Calculated properties

Task: estimate the ωB97X-D3(BJ) result for gaseous MoHCl4 (name: tetrachlorohydridomolybdenum).
Answer: maximum Cl-Mo-H angle 122 degrees